Simulation summary

r²SCAN+D3(BJ)+SOC predicts that ReW3S7Te in P3m1, trigonal has a maximum magnitude of the site-projected orbital moment of 0.212 Bohr magnetons. PBEsol+SOC gives RhPd3 in Pmmm, orthorhombic a maximum magnitude of the site-projected orbital moment of 0.028 Bohr magnetons and an E − E(Pmmn) of -55.01 meV/atom. PBEsol+SOC gives Ca2Co2O5 in P4/mmm, tetragonal (remark: not the ground state) a maximum magnitude of the site-projected orbital moment of 0.077 Bohr magnetons. r²SCAN+SOC predicts that VPd3 in Pm-3m (+3% uniaxial strain along [001]) has a maximum magnitude of the site-projected orbital moment of 0.024 Bohr magnetons. r²SCAN+SOC predicts that RuCuPtAl in F-43m, cubic has a maximum magnitude of the site-projected orbital moment of 0.103 Bohr magnetons. r²SCAN+SOC gives CuAl2O4 in Fd-3m, cubic (-1% uniaxial strain along [001]) a maximum magnitude of the site-projected orbital moment of 0.110 Bohr magnetons. PBEsol+U+SOC predicts that Sr2Cr2O5 in Pmmm, orthorhombic (spins alternating (001) planes) has a maximum magnitude of the site-projected orbital moment of 0.068 Bohr magnetons. r²SCAN+SOC gives VO in P-62m, hexagonal a maximum magnitude of the site-projected orbital moment of 0.033 Bohr magnetons.